Simulation summary

r2SCAN+D3(BJ)-ATM gives a neutral hydrogen vacancy (site 1 of 2) in AgH2SO5 in P-1 (36-site supercell) a calculated energy of the lowest unoccupied state relative to the highest occupied state of 0.468 eV.

GW (G₀W₀@HSE06) predicts that Cd3ZnTe4 in Cm has a calculated electronic band gap of 2.03 eV.